Q: What does r2SCAN meta-GGA give for LaZnAl (space group C2/m)?
A: The shear modulus is 40 GPa and the modulus of elasticity in tension is 97 GPa.

Task: estimate the r2SCAN meta-GGA result for a neutral Cu vacancy in LiCu3S3 (space group R3m).
Answer: change in net magnetic moment per vacancy 0.00 μB

Q: What does r2SCAN meta-GGA give for a (101̄2) slab of TlSc₄Se₃ (thallium scandium selenide) (space group P6₃/mmc)?
A: The surface formation energy is 0.9 J m-2.

Task: estimate the r²SCAN+rVV10 result for the Y-Hg compound Y₅Hg₃ (space group P6₃/mcm).
Answer: formation enthalpy -0.5 eV per atom